First-principles data

Formula; Space group; System; Theory; Remark; E_f [eV]
ordered HfS₁.₈Se₀.₂; No. 156; v(S)× (site 8 of 9), 45-atom simulation cell, with respect to the elemental phases; MACE-MPA-0+D3(BJ) (machine-learned potential); -; 3.65
NbMoAlC; No. 187; Cᵢ×, 32-atom simulation cell, with respect to the elemental phases; RPBE; doubtful: it includes the strain energy of another functional's geometry; 0.87
MgCd3Zn4O8; Cm; neutral Cd interstitial, 32-atom cell, from the pure elements; GGA-PBEsol; -; 3.15
ordered Al₀.₇₅In₀.₂₅P; No. 215; In(P)×, 32-atom simulation cell, with respect to the elemental phases; GGA-PBEsol; -; 3.86
In2GaAlAs4; R3m; neutral Ga-on-As antisite (next to 1 Al and 3 In), 32-atom cell, from the pure elements; r²SCAN; doubtful; 2.13
Sn₂GeSiO₈; No. 5; Si(Sn)×, 24-atom simulation cell, with respect to the elemental phases; MACE-MPA-0 (machine-learned potential); -; -4.34
ordered In₀.₅Ga₀.₅Sb; No. 115; v(Sb)× (next to 2 Ga and 2 In), 24-atom simulation cell, with respect to the elemental phases; GGA-PBE; -; 1.91
Sn₂S₂TeSe; No. 156; v(Sn)× (site 4 of 4), 36-atom simulation cell, with respect to the elemental phases; DFT-LDA; doubtful: it includes the strain energy of another functional's geometry; 1.11